DFT results

Task: estimate the transition-state theory on ωB97M-V//r²SCAN+rVV10 result for the reaction PH3(g) + H* → PH2* + H2(g) (exchange with a surface group; the two bonds swap partners) at a surface Si atom on H-covered Si(110) (1.25 nm² cell) (remark: not checked against measurements).
Answer: base-10 logarithm of the per-site rate (s⁻¹, per free site) of barrier crossing from the gas at 1 Torr and 400 °C -15.1, base-10 logarithm of the per-site rate (s⁻¹, per free site) of barrier crossing from the gas at 1 Torr and 600 °C -10.9, base-10 logarithm of the per-site rate (s⁻¹, per free site) of barrier crossing from the gas at 1 Torr and 800 °C -8.2 and base-10 logarithm of the per-site rate (s⁻¹, per free site) of barrier crossing from the gas at 1 Torr and 1000 °C -6.3

Q: What does rev-vdW-DF2 give for the reaction CH3CH2CH* → CH3CH2C* + H* on Co(0001) (remark: this method missed its lab check)?
A: The transition-state energy relative to the adsorbed reactant is 0.07 eV.

Q: What does r²SCAN give for an O atom (neighbours Ga at 1.92 Å (which has 5 O), Zn at 1.92 Å (3 O), Zn at 1.97 Å (4 O); 3.32 Å from the defect) at an O vacancy (charge 0; the missing O was bonded to 1 In, 1 Ga and 2 Zn; nearest metals Ga at 1.8 Å, In at 2.3 Å, Zn at 2.5 Å, Zn at 2.5 Å and Zn at 3.2 Å) in amorphous InGaZnO4 (remark: such values missed their lab check; a learned potential made the glass)?
A: The nuclear quadrupole coupling constant C_Q of ¹⁷O is 2.87 MHz and the quadrupole asymmetry parameter η is 0.76.

Q: What does PBEsol on r²SCAN geometries give for an extra Na atom in densified amorphous SiO2 (charge +1, Fermi level at mid-gap, mean over cells' lowest sites) (remark: not checked against measurements; the glass is a bond-switching model)?
A: The solution energy with respect to elemental bulk Na is -1.79 eV and the solution energy with a gas-phase Na atom as reference is -2.94 eV.

Q: What does PBEsol give for rutile TiO2 with 1 Sc for Ti and 1 V for Ti in 8 formula units (lowest arrangement found, stress-free, space group P1, the ideal rutile cell's axes a ≤ b) (remark: the same calculation in r2SCAN+rVV10 missed its lab check; the cell is polar, so this may be a frozen ferroelectric's response; undoped rutile TiO2 comes out much too soft)?
A: The soft-mode frequency along the a axis is 96 cm^-1, the frequency of the b-polarised soft phonon is 111 cm^-1, the frequency of the soft mode polarized along c is 127 cm^-1, the proportion of the ionic dielectric response along a arising from the soft phonon is 0.16, the fractional soft-mode contribution to ε$_{ion}$ along b is 0.12 and the fractional soft-mode contribution to ε$_{ion}$ along c is 0.14.

Q: What does ωB97M-V//ωB97X-D3(BJ) give for gaseous ZnMe(dmp) (name: (3-dimethylaminopropyl)(methyl)zinc) (remark: not checked against measurements)?
A: The vertical IP is 8.23 eV and the adiabatic ionization potential is 7.23 eV.

Task: estimate the LAK on r²SCAN geometries result for an In atom (bonded to 5 O; to 6 O without the defect; 2.52 Å from the defect) at an O vacancy (charge +2; the missing O was bonded to 2 In, 1 Ga and 1 Zn; nearest metals Ga at 2.1 Å, In at 2.4 Å, In at 2.5 Å, Zn at 2.7 Å and In at 3.0 Å) in a-InGaZnO (In:Ga:Zn = 4:2:3) (remark: such values missed their lab check, which had only other elements; a learned potential made the glass).
Answer: C_Q (e²qQ/h) of ¹¹⁵In -131 MHz

Q: What does r²SCAN give for an O vacancy holding one H (charge 0; as H on metal; the missing O was bonded to 1 In and 3 Ga; nearest metals Ga at 1.8 Å, Ga at 2.0 Å, Ga at 2.4 Å, In at 2.5 Å and Ga at 3.3 Å) in a-InGaZnO (In:Ga:Zn = 1:4:1) (remark: not checked against measurements; a learned potential made the glass; this form is never the stable one in HSE06)?
A: The In, Ga and H hyperfine-induced ESR width (SD of the full spectrum about its centre) is 97.6 mT, the rms width of the whole ESR spectrum from In, Ga and H hyperfine coupling with the dominant nucleus omitted is 21.0 mT and the spin-density participation ratio normalised to a cell of about 170 atoms is 0.033.

Q: What does transition-state theory on optB88-vdW//r²SCAN+rVV10 give for the reaction MoCl5 → MoCl4* + Cl* at a full inhibitor layer of thiophene (bound by thiophene → C4H3S* + ½ H2; 3.9 per nm²), less one molecule per cell, on bare TiN(100) (1.78 nm² cell, gas at 10 Pa) (remark: not checked against measurements; its electronic state is in doubt; with estimated vibrations)?
A: The log₁₀ of the forward reaction rate per surface site (s⁻¹) at 400 °C, back reaction ignored is 4.1.

Task: estimate the transition-state theory on rev-vdW-DF2//r²SCAN+rVV10 result for tricarbonyl(trimethylenemethane)ruthenium adsorbed on a full inhibitor layer of acetylacetone (enol) (bound by Hacac + OH* → C5H7O2* + H2O; 2.8 per nm²) on Cu$_2$O(100) with 5.6 bridging OH/nm² (model of native copper oxide) (10 Pa gas pressure, 1.43 nm² cell) (remark: not checked against measurements; with estimated vibrations).
Answer: log10 of the equilibrium fractional coverage by the intact molecule at 250 °C, ignoring reactions -11.1

Q: What does HSE06 on r²SCAN geometries give for an In atom (bonded to 5 O; 2.59 Å from the defect) at an O vacancy holding two H (charge +2; as one H on metal and a hydroxyl; the missing O was bonded to 3 In; nearest metals In at 2.0 Å, In at 2.3 Å, In at 2.6 Å, In at 2.9 Å and In at 3.3 Å) in a-InGaZnO (In:Ga:Zn = 5:1:6) (remark: such values missed their lab check, which had only other elements; a learned potential made the glass; the sign means little, as η is near 1)?
A: The C_Q (e²qQ/h) of ¹¹⁵In is 163 MHz.

Q: What does r²SCAN ΔSCF on r²SCAN+rVV10 geometries give for a C atom (in C2H4O; bonded to H, O and C, and to O of the surface) of reacted MeCHO (inserted into a surface Si-O bond) on amorphous SiO$_2$ surface with F at an areal density of 4.1 atoms/nm² (adsorption density 0.69 nm⁻²) (remark: not checked against measurements; one small patch, and a learned potential made the glass; the surface is metastable, as it has a lower form; other products may be lower)?
A: The core-level C 1s binding-energy shift (relative to C bonded to H, O and C in gaseous MeCHO) is 0.39 eV, the initial-state part of the C 1s shift (relative to C bonded to H, O and C in gaseous MeCHO) is 1.79 eV and the final-state (screening) part of the C 1s shift (relative to C bonded to H, O and C in gaseous MeCHO) is -1.40 eV.

Task: estimate the PBEsol result for O-site F in an o-phase Hf$_{0.5}$Zr$_{0.5}$O$_2$ capacitor with W(001) top and bottom electrodes (2.2 Å from the outermost atomic plane of the electrode at interface 2, coordinated by 1 W and 2 Zr, 7.5×10¹³ cm⁻²) (remark: one site in one model).
Answer: Bader electron transfer from the defect to the electrode 0.25 and net Bader charge of the F atom -0.79 e

Task: estimate the LDA result for polar orthorhombic (Pca21) HfO2 with Sc on 6.25% of the cation sites and compensating vacancies on 1.56% of the O sites ((111) film at +1% biaxial strain, one quasi-random Hf30Sc2O63 cell, single domain, axis 1 the long one and 3 along the polarization as counted from fluorite) (remark: not checked against measurements).
Answer: second-order elastic constant C11 390 GPa, second-order elastic constant C22 399 GPa, second-order elastic constant C33 399 GPa, second-order elastic constant C23 133 GPa, second-order elastic constant C13 121 GPa and second-order elastic constant C12 153 GPa

Task: estimate the ωB97M-V//PBE0-D3(BJ) result for the gas-phase reaction HfCp(NMe2)3 + NH3 → HfCp(NH2)(NMe2)2 + HNMe2 (remark: not checked against measurements; the barrier from the reactants' complex may be much higher).
Answer: apparent enthalpy barrier of the single step at 298 K, relative to infinitely separated reactants 28.9 kJ mol⁻¹, single-step activation free energy from separated reactants at 298 K and 1 bar 81 kJ mol⁻¹, single-step activation free energy from separated reactants at 500 K and 1 bar 115 kJ mol⁻¹ and single-step activation free energy from separated reactants at 700 K and 1 bar 148 kJ mol⁻¹

Q: What does r²SCAN+rVV10 give for a surface Si atom (bonded to 4 Ni and Si, and to Cl of the adsorbate; 0.1 Å below the adsorbate-free surface's top heavy atom) beside intact adsorbed SiMeCl3 on bare NiSi(010), in the setting Pnma, whose b is the shortest axis (coverage 0.89 per nm²) (remark: the thin slab distorts; the surface is metastable, as it has a lower form; at best metastable, as a reacted form is lower)?
A: The minimum bond distance r$_{min}$(Si–Ni) is 2.25 Å, the longest Si-Ni bond distance is 2.39 Å, the bonded Si–Si distance is 2.41 Å and the bond length between surface Si and adsorbate Cl is 2.35 Å.